We ran a mean-field microkinetic model on rev-vdW-DF2 (worse than guessing on published processes) on Cu grown on Cu(111) by thermal [Cu(Me-amd)]2/N₂H₄ ALD (doses: 10 Pa for 2 s then 100 Pa for 10 s, with 5 s purges, Me-amd: N,N'-dimethylacetamidinate) (remark: this model missed its lab check; the precursor already loosens a ligand as it lands; the model has no sink for the precursor's carbon, so any that stays limits growth; unlimited, CVD-like growth from an endless supply of gas; not yet steady) and found that its net Cu growth per cycle at 200 °C is 150 atoms/nm².